We ran TPSS on In3TeSeS in #8 (remark: doubtful: it includes the strain energy of another functional's geometry) and found that its formation enthalpy is -0.42 eV/atom. When a sheet of MnFeSSe (uniaxial ΔL/L0 = +1.2% along the in-plane direction orthogonal to a shortest lattice vector) is calculated with DFT (PBEsol) (remark: doubtful), the in-plane transverse strain is -0.249 %.